## an isolated pair of neutral Na and Nb atoms, lowest electronic state found, positive if the Nb end is positive
scalar-relativistic r2SCAN results
electric dipole moment μ(r = 0.2 Å): 0.26 D
electric dipole moment μ(r = 0.25 Å): 3.88 D
electric dipole moment μ(r = 0.3 Å): 3.39 D
electric dipole moment μ(r = 0.35 Å): 4.23 D
electric dipole moment μ(r = 0.4 Å): 5.23 D
electric dipole moment μ(r = 0.45 Å): 5.93 D